Calculated properties

| formula | symmetry | functional | formation energy from the elements [eV atom⁻¹] |
|---|---|---|---|
| CaMg<sub>2</sub>F<sub>6</sub> | P-31m, no. 162 | r2SCAN | -3.9 |
| GdFe<sub>4</sub>Be<sub>2</sub>Al<sub>6</sub> | Immm, no. 71 | r2SCAN | -0.3 |
| ScCo<sub>3</sub>C | Pm-3m, no. 221 | PBEsol | -0.4 |
| KPtTl | Pnma, no. 62 | r2SCAN | -0.2 |